First-principles data

LDA on r2SCAN+rVV10 geometries gives an unsupported (001) nanosheet comprising 6 cationic layers of orthorhombic Pca21-HfO₂ (polar axis c, 1×2 cell, with 2 × (OH⁻ added on the positive face and H⁺ added on the negative face), doped with 1 La for Hf and 1 interstitial H per 52 Å² cell, dopants in the outermost cation layer at the polarization's negative face) (remark: not checked against measurements) a solution energy (taking up hexagonal La2O3 and H2O and giving off monoclinic HfO2) of -2.518 eV per La.